SiO₂(101) (α-cristobalite, 4.9 single silanols/nm²), band of the O-H stretch of hydrogen-bonded OH bonded to Hf (one mode per cell) at the reacting site before the step O-Hf(C5H5)(OH)2* + H2O → O-Hf(OH)3* + CpH (earlier: HfCp(NMe2)3 binds at O-H and loses NMe2 as HNMe2, then H2O replaces the grafted group's NMe2 with OH, releasing HNMe2 (twice)), cell area 1.6 nm²
functional: rev-vdW-DF2
remark: such values missed their lab check in r2SCAN+rVV10
harmonic wavenumber: 3544 1/cm